First-principles data

When the Ru interstitial in GaN (gallium mononitride) (charge +1, spin 1/2, about Cs symmetry, nucleus: Ga with 4 N at 1.83 to 2.08 Å and 1 Ru at 2.28 Å, 2.28 Å from the atom with the most spin) is calculated with HSE06 hybrid DFT (remark: this charge is never the stable one; the isotropic part lacks core polarization), the ⁶⁹Ga isotropic hyperfine coupling is -41.3 MHz and the ⁶⁹Ga anisotropic hyperfine parameter b (A∥ = a + 2b) is 0.97 MHz.